Simulation summary

At the r²SCAN level, the (10-11) surface of BaGe7P12 [R-3] (ending in half a plane of Ba over Ge) shows a mean in-plane tensile surface stress of 0.8 N/m.
According to r²SCAN, Te in dilute solid solution in B1 titanium carbide (remark: it replaces C) has a ΔH_sol at saturation of 5.64 eV, a misfit volume ΔV of 21.2 Å³ per solute atom and a strongest impurity–vacancy binding energy (vacancy on a neighbouring site) of 0.14 eV.
According to r2SCAN+rVV10, CsTbSiS₄(011) surface [P2₁2₁2₁, #19] (terminated by S (out of 3 S) over half a plane of Tb, S, Si, 2 S (out of 3 S) and Cs, from the bulk band edges) (remark: 4f levels left out) has an ionization potential of 6.05 eV.
According to r2SCAN+rVV10 with HSE06 band edges, a H interstitial defect (Hᵢ) in Sb₂Te₃ (antimony(III) telluride) [C2/m, #12] (in the growth environment that most promotes this defect) (remark: further charges may be stable) has a formation energy at the VBM for charge state +1 of 1.07 eV and a formation energy at the VBM for charge state -1 of 1.90 eV.
At the r²SCAN level, La₂Bi₄O₉(201) surface [C2, #5] (terminated by O over Bi and O) shows a mean in-plane tensile surface stress of 1.5 N/m.
According to r²SCAN, the (110) surface of LaAgW₂O₈ (silver lanthanum tungstate) [C2/m, #12] (terminated by O over O and LaAgO₂) has an outward displacement of the outermost O atoms relative to the slab centre of -0.09 Å.
At the r2SCAN+U level, a neutral vacancy on the O sublattice (v_O) in triclinic nickel metavanadate (2i site at (0.34, 0.17, 0.39), O-rich conditions) shows a total moment difference (final − initial) of -2 Bohr magnetons.
At the r2SCAN with HSE06 band edges level, N on S's site in CaY2S4 [Pnma] (site 4c at 0.47 0.25 0.12) shows a luminescence band width at 300 K for capture of an electron by the defect with charge 0 of 0.51 eV.
At the r2SCAN+rVV10 level, SnAs (tin arsenide) [C2/m, #12] shows a calculated lowest direct bandgap including spin-orbit interaction of 0.26 eV.
At the r2SCAN+rVV10 level, the (001) surface of Cs4PbO4 [P21/c] (ending in 2 Cs over O) shows an E_surf of 0.34 J m-2.
At the r2SCAN with HSE06 band edges level, a Cr-on-Zn substitution (CrZn) in La₃ZnAlS₇ [P6₃, #173] (in the growth environment that most promotes this defect) (remark: further charges may be stable) shows an energy of defect formation with the Fermi level at the gap centre of 0.07 eV.
According to r2SCAN+rVV10 with HSE06 band edges, a Ta-on-Ti substitution (TaTi) in TiS₂ (titanium disulfide) [R-3m, #166] (in the growth environment that most promotes this defect) has an energy of defect formation with the Fermi level at the gap centre of 0.12 eV.